Computed values

bare Ir(111) surface, surface Ir atom (bonded to 9 Ir, and to N of the adsorbate; 0.1 Å above the adsorbate-free surface's top heavy atom) beside intact adsorbed aniline, areal coverage of 0.98 per square nanometer
functional: r²SCAN on r²SCAN+rVV10 geometries
initial-state Bader charge of Ir (no core hole): 0.09 e
Ir Bader charge (core-hole state, incl. hole charge): -0.06 e